Calculated properties

DFT-r2SCAN gives indium-site lead (PbIn) (site 5 of 6) in In8P5As3 (Cm, no. 8) (1 in 16) (remark: doubtful) a ΔE_sub of 1.48 eV.